Compound; System; Theory; Remark; ¹⁷O quadrupolar coupling constant C_Q [MHz]
amorphous InGaZnO4 (a-InGaZnO4); "O atom (bonded to 1 In and 2 Ga; 2.88 Å from the defect) at interstitial H (charge -1; as H on metal; nearest metals Ga at 1.9 Å, In at 1.9 Å, Ga at 3.2 Å, Ga at 3.2 Å and Ga at 3.4 Å)"; HSE06 on r²SCAN geometries; "such values missed their lab check; a learned potential made the glass; usually not the lowest form at this charge; includes a lasting rearrangement of the glass"; 6.14